amorphous mixed oxide of indium, gallium and zinc in the atomic proportions 5:1:3, O atom (bonded to 4 In; 3.94 Å from the defect) at interstitial H (charge -1; as a hydroxyl; nearest metals Zn at 2.4 Å, In at 2.6 Å, In at 2.7 Å, In at 2.7 Å and In at 2.8 Å) / DFT (r2SCAN) (remark: not checked against measurements; a learned potential made the glass; it may ionize in a larger cell; metals trap two of the electrons, and in HSE06 such forms are almost never as stable as charge +1; without the cell's charged background, about 0.2 eV higher per unit of positive charge; with the core hole its sign may differ) / initial-state O 1s binding-energy shift (relative to its element's mean in the defect-free film) 0.56 eV / initial-state O 1s binding-energy shift (relative to the same atom without the defect) 0.04 eV
hydrogen-passivated Si0.5Ge0.5(100)-(2×1) surface with a single H on every dimer atom, reaction Si-H* + SiH2Cl2 → Si-Cl* + SiH3Cl, lateral cell area: 1.22 nm² / HSE06-D3(BJ)//r2SCAN+rVV10 (remark: not checked against measurements; one random arrangement of the alloy) / reaction energy (from the separated reactants to the adsorbed products) -0.38 eV / reaction energy (from the separated reactants to the separated products) -0.04 eV / desorption energy of the gaseous product 0.34 eV
rearranged NH2/NH-terminated amorphous Si3N4 after replacement of 1.7 NH2/nm² with Cl, lateral cell area of 1.16 nm² / r2SCAN+rVV10 (remark: one patch of a glass that a learned potential made) / mean Bader charge (added Cl bonded to 1 Si) -0.80 e / mean Cl-Si bond length (added Cl bonded to 1 Si) 2.105 Å
Zn at the symmetric Σ7 [-111] tilt grain boundary on the (321) plane in bcc Mo, one solute per 0.93 nm² of boundary area / DFT (r2SCAN) (remark: this method missed its lab check) / segregation energy from a substitutional site in bulk Mo (negative if bound) (most stable site) -0.70 eV
gas-phase dissociative electron attachment e⁻ + SnMe3(OAc) → SnMe3⁻ + OAc / r2SCAN-D4//ωB97X-D3(BJ) (remark: not checked against measurements) / thermochemical threshold energy at 0 K 2.25 eV
gaseous HfCl4(CO), name: carbonyltetrachlorohafnium / ωB97X-D3(BJ) / shortest Hf-Cl distance (center to ligand) 2.321 Å / longest Hf-Cl distance (center to ligand) 2.339 Å / Hf-C distance 2.594 Å / smallest C-Hf-Cl angle 78 degrees / largest C-Hf-Cl angle 180 degrees / smallest Cl-Hf-Cl angle 102 degrees
exchange reaction MoOCl3(g) + AlH3(g) → MoH(O)Cl2(g) + AlH2Cl(g) / CCSD(T)//ωB97X-D3(BJ) (remark: not checked against measurements) / reaction enthalpy at 298 K -80.0 kJ/mol
wurtzite GaN with Dy on 25% of the cation sites, stress-free, one quasi-random Ga36Dy12N48 cell / r2SCAN+rVV10 / mean Born effective charge of Ga (perpendicular to c) 2.71 e / mean Born effective charge of Ga (along c) 2.78 e / mean Born effective charge of Dy (perpendicular to c) 3.10 e / mean Born effective charge of Dy (along c) 3.42 e / mean Born effective charge of N (perpendicular to c) -2.80 e / mean Born effective charge of N (along c) -2.94 e
polar orthorhombic (Pca21) ZrO2, (001) film at +2% biaxial strain, single domain, axis 1 the long one and 3 along the polarization as counted from fluorite / r2SCAN+rVV10 / clamped-ion piezoelectric constant e33 0.62 C/m² / internal-strain part of the piezoelectric constant e33 -2.90 C/m² / clamped-ion elastic constant C33 407 GPa
hydroxyl-terminated cubic bixbyite In2O3(111) carrying 3.4 bridging OH groups per nm², after 2.3 OH groups per nm² were each replaced by one Br, reaction OH(surface) + 1/2 Br2(g) → Br(surface) + 1/2 O2(g) + 1/2 H2(g), lateral cell area of 1.78 nm² / r2SCAN+rVV10 (remark: not checked against measurements) / mean reaction energy (from zero up to this coverage) 0.86 eV
C in place of one Nb atom 2.2 Å below the Nb(110) surface, C relaxes off the site / RPBE on rescaled rev-vdW-DF2 geometries (remark: the same calculation in rev-vdW-DF2 missed its lab check on pure metals; metastable, as a structure with a displaced host atom lies over 1 eV lower) / substitution energy (C taken from gaseous CH4 minus 2 H2, Nb returned to solid Nb) 3.21 eV / segregation energy (from the like site 4.6 Å deep, negative if this site is favored) 0.00 eV
AlN, layered hexagonal, buckling suppressed by constraint, cation-site dopants Be (16.7%) and Hf (16.7%), zero external stress, random alloy modelled by one Al32Be8Hf8N48 SQS / HSE06 on r2SCAN+rVV10 geometries (remark: not checked against measurements) / highest filled level relative to the wurtzite phase's (aligned at the anions) 1.18 eV / lowest empty level relative to the wurtzite phase's (aligned at the anions) -0.61 eV
gaseous Et2S, name: diethyl sulfide / binary-encounter-Bethe (BEB) theory on Hartree-Fock orbitals with an ωB97M-V threshold / peak total electron-impact ionization cross section 14.8 Å²
diamond cubic silicon, interstitial Ti atom (Ti_i), total magnetic moment 2 μB for q = +2 and 3 μB for q = +1 / HISS (remark: this level is far from its measurements; such values missed their lab check) / relaxation energy (charge +2, from the geometry of charge +1) 0.06 eV / Huang Rhys factor (charge +2, from the geometry of charge +1) 2.3 / effective phonon energy (charge +2, along the +2/+1 configuration coordinate) 28 meV / relaxation energy (charge +1, from the geometry of charge +2) 0.06 eV / Huang Rhys factor (charge +1, from the geometry of charge +2) 2.2 / effective phonon energy (charge +1, along the +2/+1 configuration coordinate) 29 meV
Ni + Hg system (two neutral atoms in free space), lowest state identified, spin-unrestricted SCF / scalar-relativistic r2SCAN / net number of unpaired spins (0.8 Å apart) 0.00 / net number of unpaired spins (0.9 Å apart) 2 / net number of unpaired spins (1 Å apart) 2 / net number of unpaired spins (1.1 Å apart) 2 / net number of unpaired spins (1.2 Å apart) 0.00 / net number of unpaired spins (1.3 Å apart) 0.00
gaseous C6HF5, name: pentafluorobenzene / r2SCAN-D4//ωB97X-D3(BJ) (remark: not checked against measurements) / anion vertical detachment energy 1.44 eV
asymmetric Σ75 grain boundary (3 -4 0)/(2 -11 10) (52.2°) of Cu (fcc) with N at the interface, lowest-energy configuration from the search, coverage 2.09 nm⁻² / LAK + Landauer transport (remark: the same calculation in r2SCAN missed its lab check on pure metals' clean boundaries) / specific resistance added to the clean boundary's 0.215 fΩ m² / specific resistance 0.417 fΩ m² / mean electron reflection probability 32.7 % / Landauer conductance per area 0.7849 ×10¹⁵ S/m²
reaction chain-C6* → 2 CCC* on Si-terminated C54-TiSi2(111), chain-C6: a chain of bare carbon atoms / harmonic transition-state theory on optB88-vdW//rev-vdW-DF2 (remark: the same calculation in rev-vdW-DF2 missed its lab check on barriers; the surface itself rearranges; a much lower path may exist) / log10 of the forward rate constant in s⁻¹ (200 °C) -3.9 / log10 of the forward rate constant in s⁻¹ (300 °C) -0.8 / log10 of the forward rate constant in s⁻¹ (400 °C) 1.5 / log10 of the backward rate constant in s⁻¹ (300 °C, per site at unit coverages) -1.6
monoclinic HfO2 (P21/c), interstitial B, net spin 0 μB at charge +3 and 1 μB at charge +2, in a metastable form at charge +2 / DD-r2SCAN + one-dimensional multiphonon theory with HSE06 coupling (remark: one charge is never the lowest (negative U); from an extrapolated curve; near or past the s-wave limit, so it only shows fast capture; such values missed their lab check badly, and real capture can be far faster) / direct multiphonon capture cross-section at 300 K (electron capture at charge +3) 2.2e-12 cm²
GeO(OH)2 → Ge(OH)2 + O (gas phase) / r2SCAN-D4//ωB97X-D3(BJ) (remark: not checked against measurements) / bond dissociation energy at 0 K 3.59 eV
model 2 of the a-HfO2/a-SiO2 interface with a nearby oxygen vacancy, 1.0 Å into the amorphous HfO2 from interface 1, total charge +1, reaction: H in the O vacancy → the vacancy + H on a nearby anion / r2SCAN + transition-state theory with a kT/h prefactor (remark: one path at one site in one model; not checked against measurements) / log10 of the zero-point-corrected forward rate per second (at 125 °C) -18.2 / log10 of the zero-point-corrected forward rate per second (at 400 °C) -5.3
the gas-phase reaction Hf(N(CH3)2)3Cp + cyclo[NHSiH2NHSiH2] → Hf(cyclo[NSiH2NHSiH2])(N(CH3)2)3 + CpH, second reactant: a molecular model of a silazane ring of two Si; surface modeled: silicon nitride / ωB97X-D3(BJ) / Hf-C distance (reacting bond in the first reactant) 2.51 Å / Hf-C Mayer bond order (reacting bond in the first reactant) 1.60 / Hirshfeld charge on the Hf in the first reactant 0.63 e
dissociative ionization channel e⁻ + Sc(SiH3)3 → Sc(SiH3)2⁺ + SiH3 + 2e⁻ (gas phase, rearranged cation) / r2SCAN-D4//ωB97X-D3(BJ) (remark: not checked against measurements) / thermochemical threshold energy at 0 K 7.95 eV
tetragonal Ir2CaGe2 (I4/mmm), cell and coordinates from the r²SCAN meta-GGA / HSE06 + Boltzmann transport with a constant relaxation time (remark: the same calculation in r2SCAN missed its lab check on Hall coefficients for a constant mean free path) / ordinary weak-field Hall coefficient at 295 K (negative if electron-like) (field along a) 3.59 ×10⁻¹⁰ m³/C / ordinary weak-field Hall coefficient at 295 K (negative if electron-like) (field along c) -1.15 ×10⁻¹⁰ m³/C / ordinary weak-field Hall coefficient at 295 K (negative if electron-like) (averaged over directions) 2.01 ×10⁻¹⁰ m³/C